{"formula": "CaMg4Sc", "sg": "P-6m2, hexagonal", "xc": "PBE", "calculated band-gap energy [eV]": 0.00}
{"formula": "MoS2", "case": "sheet, +1% uniaxial strain along a shortest lattice vector, other dimensions held", "xc": "PBEsol", "calculated band-gap energy [eV]": 1.55}
{"formula": "DyPtBi", "sg": "F-43m, cubic", "case": "(001) biaxial strain, ε = +1%", "xc": "r²SCAN", "calculated band-gap energy [eV]": 0.00}
{"formula": "HfZrO4", "sg": "P-4m2, tetragonal", "case": "(001) biaxial strain, ε = +0.8%", "xc": "HSE06+D3(BJ)", "calculated band-gap energy [eV]": 5.86}